compound & symmetry & method & result \\
\hline
orthorhombic Na$_2$Cd(PO$_4$)F & Pnma & r²SCAN & mean Bader effective charge Q$_B$ of Na 0.89 e; mean Bader effective charge Q$_B$ of Cd 1.41 e; mean Bader effective charge Q$_B$ of P 3.86 e; mean Bader effective charge Q$_B$ of O -1.56 e; mean Bader effective charge Q$_B$ of F -0.83 e \\
monoclinic Y$_2$Fe$_2$CP$_2$ & C2/m & r²SCAN & mean Bader effective charge Q$_B$ of Y 1.75 e; mean Bader effective charge Q$_B$ of Fe 0.35 e; mean Bader effective charge Q$_B$ of C -1.57 e; mean Bader effective charge Q$_B$ of P -1.32 e \\
cubic ScNi$_4$Rh & F$\bar{4}$3m & r²SCAN & mean Bader effective charge Q$_B$ of Sc 1.63 e; mean Bader effective charge Q$_B$ of Ni -0.27 e; mean Bader effective charge Q$_B$ of Rh -0.57 e \\
tetragonal LaCuSi & I4$_1$md & r²SCAN & mean Bader effective charge Q$_B$ of La 1.52 e; mean Bader effective charge Q$_B$ of Cu -0.55 e; mean Bader effective charge Q$_B$ of Si -0.97 e \\
tetragonal Ca$_2$Ni$_3$CuSi$_4$ & P$\bar{4}$m2 & r²SCAN & mean Bader effective charge Q$_B$ of Ca 1.37 e; mean Bader effective charge Q$_B$ of Ni -0.75 e; mean Bader effective charge Q$_B$ of Cu -0.35 e; mean Bader effective charge Q$_B$ of Si -0.03 e \\
orthorhombic Ag$_2$AsS$_3$ & Imm2 & r²SCAN & mean Bader effective charge Q$_B$ of Ag 0.45 e; mean Bader effective charge Q$_B$ of As 0.95 e; mean Bader effective charge Q$_B$ of S -0.62 e \\
monoclinic Ba$_2$AsTe$_5$ & Cm & r2SCAN+rVV10 & mean Bader effective charge Q$_B$ of Ba 1.43 e; mean Bader effective charge Q$_B$ of As -0.04 e; mean Bader effective charge Q$_B$ of Te -0.56 e \\
NdMoO4Br & P-1 & r²SCAN & mean Bader effective charge Q$_B$ of Nd 2.28 e; mean Bader effective charge Q$_B$ of Mo 2.76 e; mean Bader effective charge Q$_B$ of O -1.08 e; mean Bader effective charge Q$_B$ of Br -0.71 e \\